r2SCAN predicts that Ga4IrRh2Y (space group R-3m, #166) has a principal EFG component Vzz at the Ir site of -2.66 ×10²¹ V/m² and an EFG asymmetry parameter η at the Ir site of 0.00.
r2SCAN gives Pt6Mg8Sb (space group R-3, #148) a principal EFG component Vzz at the Pt site of 7.78 ×10²¹ V/m² and an EFG asymmetry parameter η at the Pt site of 0.36.